Computed values

When CoNi$_3$Ge$_2$Si$_2$ (P4mm) (-1.6% uniaxial strain along [001]) is calculated with DFT-PBEsol, the density of states within about 0.2 eV of the Fermi energy is 0.227 states/eV per atom, the E$_{strain}$ is 3.026 meV/atom and the σ$_{uniaxial}$ (tensile > 0) is -5.050 GPa.
We ran DFT-PBE on Ga$_2$AsSb (R3m) (on the lattice of Al2AsSb) (remark: doubtful) and found that its density of states within about 0.2 eV of the Fermi energy is 0.033 states/eV per atom.
When GeZn$_3$O$_4$ (P4/mmm) (on the lattice of CdZn3O4) is calculated with DFT-PBEsol, the density of states within about 0.2 eV of the Fermi energy is 0.066 states/eV per atom.
When NbFeCoSi (F$\bar{4}$3m) is calculated with rSCAN, the density of states within about 0.2 eV of the Fermi energy is 0.217 states/eV per atom, the mean carrier speed at the Fermi energy is 2.831 10⁵ m/s, the electron spin polarization in an energy window around E$_F$ is 95.82 % and the largest atomic spin magnetic moment is 1.210 μ_B.
We ran WC on Zr$_2$HfCN$_2$ (P3m1) (on the lattice of Ti2HfCN2) and found that its density of states within about 0.2 eV of the Fermi energy is 0.252 states/eV per atom.
When hexagonal MoP (-2.4% biaxial strain in the (0001) plane) is calculated with revPBE+SOC, the density of states within about 0.2 eV of the Fermi energy is 0.359 states/eV per atom and the mean carrier speed at the Fermi energy is 6.633 10⁵ m/s.
We ran DFT-PBEsol on Ga$_3$AlN$_2$P$_2$ (Cm) (-1.6% uniaxial strain along [010]) and found that its density of states within about 0.2 eV of the Fermi energy is 0.049 states/eV per atom, its E$_{strain}$ is 2.335 meV/atom and its σ$_{uniaxial}$ (tensile > 0) is -2.921 GPa.
We ran RPBE on SrRuSe$_3$ (Pm$\bar{3}$m) and found that its density of states within about 0.2 eV of the Fermi energy is 1.882 states/eV per atom.